| crystal | symmetry | system | theory | remark | energy of substitution [eV] |
|---|---|---|---|---|---|
| Rb₂FeSe₂O₆ | R3̄m | silver on the iron site, 1 out of 4 | PBEsol | - | -0.02 |
| Sc5Hf3N8 | R-3m | As substituting for N (next to 3 Hf and 3 Sc), 1 in 16 | PBEsol | - | 5.20 |
| Sr3Ga3Ge2TaO14 | P321 | Al substituting for Ge, 1 in 4 | r2SCAN | - | -0.60 |
| Mg2Rh5B2Ge | P4/mbm | Ga substituting for Ge, 1 in 4 | r2SCAN+SOC | - | -0.38 |
| Pt2S2SeTe | P3m1 | As substituting for Te (site 2 of 2), 1 in 6 | r2SCAN+D3(BJ) | - | -0.12 |
| Sr2In | P31m | Mg substituting for In (6-fold site), 1 in 9 | r2SCAN | - | 1.49 |
| Sc₂FePt | Fm3̄m | aluminum on the iron site, 1 out of 8 | HSE06 | doubtful: it includes the strain energy of another functional's geometry | -3.07 |
| LaAu₄ZnAl₂ | R3̄m | gallium on the zinc site, 1 out of 4 | PBEsol | - | 0.28 |
| TiAuAl | I4mm | lead on the aluminum site, 1 out of 9 | OFR2 | doubtful: it includes the strain energy of another functional's geometry | 1.76 |
| In₇P₂Sb₅ | P1 | tellurium on the antimony site (site 5 of 5), 1 out of 10 | PET-MAD-S 1.6 (machine-learned potential) | - | -0.40 |
| MgSc₃Au₂ | Pmc2₁ | tin on the magnesium site, 1 out of 4 | PBEsol | - | -0.37 |
| BaPd₂Cu₃ | P6/mmm | silver on the palladium site, 1 out of 12 | r2SCAN+SOC | doubtful: it includes the strain energy of another functional's geometry | 0.58 |
| MgHf₃Pd₁₂ | P4/mmm | zinc on the palladium site (site 1 of 5), 1 out of 24 | r2SCAN | - | -0.68 |
| Pd₂Si | P31m | lithium on the palladium site (4-fold site), 1 out of 18 | r2SCAN | - | 0.45 |
| Cd3SbClI2 | Pm | Se substituting for I (2-fold site), 1 in 8 | PET-OMAD-S (machine-learned potential) | doubtful: it relaxed to a cell whose proportions differ from the given one's by over 8% | 1.13 |
| double perovskite Sr₂AlTaO₆ | - | gallium on the aluminum site, 1 out of 4 | optB88-vdW | doubtful: it includes the strain energy of another functional's geometry | 3.68 |
| BaRh3Ge2 | Imma | Ga substituting for Ge, 1 in 12 | r2SCAN+SOC | doubtful: it includes the strain energy of another functional's geometry | 0.12 |
| Ca₂OsInO₆ | P2₁/c | aluminum on the indium site, 1 out of 4 | PBEsol | not the ground state; doubtful: two programs disagree under PBEsol | -3.24 |
| TiPtS2Se2 | Pm | Te substituting for Se (next to 1 Pt and 2 Ti), 1 in 8 | r2SCAN | doubtful: it includes the strain energy of another functional's geometry | 0.42 |
| HfSnS₃Se | P1̄ | chlorine on the sulfur site (site 1 of 3), 1 out of 12 | MACE-MPA-0+D3(BJ) (machine-learned potential) | - | -0.30 |
| PdNiGe | P4/nmm | silver on the germanium site, 1 out of 8 | LDA | doubtful: it includes the strain energy of another functional's geometry | 2.26 |
| Sc₃RuGa₃Ge₂ | P31m | tungsten on the scandium site, 1 out of 9 | PET-OMat-S (machine-learned potential) | - | 3.25 |
| TiSn₂O₆ | P4₂/mnm | fluorine on the oxygen site (site 2 of 2), 1 out of 24 | PBEsol | - | -0.14 |
| kawazulite (Bi₂Te₂Se) | - | arsenic on the bismuth site, 1 out of 14 | LDA | doubtful: it includes the strain energy of another functional's geometry | 0.68 |